First-principles data

Within PET-OMat-S (machine-learned potential), lanthanum yttrium oxide in P-3m1 (under biaxial strain of -1.5% in the (0001) plane) is found to have a strain energy of 5.409 meV/atom and a mean in-plane stress σ_∥ (positive = tensile) of -3.835 GPa.
MnFe2Co4Ni5 in Pmmm (+1.2% uniaxial strain along [001]) was studied in PBEsol (remark: doubtful), where its strain energy equals 0.750 meV/atom.